Computed values

Crystal  Symmetry  Functional  Electron effective mass [electron masses]
Cu4Al3GaO8  C2/m  PBEsol  0.60
Sc2GaAlAs4  Amm2  PBEsol  0.40